C on Si's site near the interface of nitrided SiO2 on the polar faces of 4H-SiC, 3.2 Å into the 4H-SiC from interface 1, the Si face, (0001), of 4H-SiC against nitrided SiO2, at a site bonded to 4 C by HISS (remark: one site in one model; shallow levels aren't counted) -> stable charge with the Fermi level at the VBM of 4H-SiC 1 e, stable charge with the Fermi level at the CBM of 4H-SiC -1 e